Computed values

compound & space group & functional & result \\
\hline
iodide sodalite (Al3Na4Si3O12I) & - & r2SCAN meta-GGA & energy of formation -2.9 eV/atom \\
magnesium indium telluride & #82 & r2SCAN meta-GGA & electronic permittivity 7.33; lowest optical vibration at Γ 51 cm⁻¹; highest vibration at Γ, with the longitudinal shift 264 cm⁻¹ \\
Ta2CrB6 & P6/mmm & DFT (PBEsol) & energy of formation -0.6 eV/atom \\
SnCd2SiP4 & #82 & HSE06 hybrid DFT & computed least direct gap 2.03 eV \\
hydrophilite (calcium chloride) & - & HSE06, on the structure from r²SCAN+rVV10 & electronic permittivity in HSE06 2.65 \\
V2TiUO10 & #15 & r2SCAN meta-GGA & energy of formation -2.9 eV/atom \\
InNa7S3 & #129 & r²SCAN+rVV10 & density 2.41 g/cm³; energy above competing phases 28 meV/atom; cohesive energy 2.86 eV/atom; states at Fermi level 0.08 per eV per atom \\
CuYCs2Br6 & #225 & r2SCAN meta-GGA & electronic permittivity 3.64; lowest optical vibration 27 cm⁻¹; highest vibration at Γ, with the longitudinal shift 218 cm⁻¹; frequency of Cu with the other atoms held 51 cm⁻¹ \\